* adsorbed HCO on Ru(10$\bar{1}$5) bearing 1.2 preadsorbed 2,3-dimethylbutadiene (dmbd) molecules per nm², 1.69 nm² cell, dmbd: 2,3-dimethylbutadiene: rev-vdW-DF2 (remark: this method missed its lab check on clean surfaces; the clean surface's cell may differ in width) change in adsorption energy relative to the clean surface (positive = weaker binding) -0.06 eV
* cyclo[C(CHCH3)CHCHCHCH] adsorbed on Ru/Si-terminated CsCl-type RuSi(110) precovered with 12.3 Si per nm², 0.97 nm² cell: RPBE//rev-vdW-DF2 (remark: the same calculation in rev-vdW-DF2 missed its lab check on clean surfaces; the clean surface was searched harder than the layer) change in adsorption energy relative to the clean surface (positive = weaker binding) 0.00 eV
* Si$_2$H$_6$/C54-TiSi$_2$(111) (Si termination, I precoverage 5.9 nm⁻²), lateral cell area: 1.36 nm²: rev-vdW-DF2 (remark: this method missed its lab check on clean surfaces; an adsorbed state may be short-lived; the layer has a lower arrangement that the search missed; it binds differently on the clean surface) change in adsorption energy relative to the clean surface (positive = weaker binding) 0.19 eV
* SiH$_3$CH$_3$ on Co/Si-terminated CoSi(100) with 6.8 preadsorbed CH$_3$ per nm², lateral cell area: 1.17 nm²: optB88-vdW//rev-vdW-DF2 (remark: the same calculation in rev-vdW-DF2 missed its lab check on clean surfaces; it may split as it lands) change in adsorption energy relative to the clean surface (positive = weaker binding) 0.66 eV